Ac2 Ga2 S1 (R-3m); r²SCAN+rVV10; states at the Fermi level per eV per atom of its element (Ac 6d) 0.58; states at the Fermi level per eV per atom of its element (Ac 5f) 0.078; states at the Fermi level per eV per atom of its element (Ga 4s) 0.007; states at the Fermi level per eV per atom of its element (Ga 4p) 0.15; states at the Fermi level per eV per atom of its element (S 3p) 0.080
Ti2V2O7 (P1); r²SCAN+U; elastic constant (C11) 207 GPa; elastic constant (C12) 88.1 GPa; elastic constant (C13) 94.7 GPa; elastic constant (C22) 189 GPa; elastic constant (C23) 77.6 GPa; elastic constant (C33) 265 GPa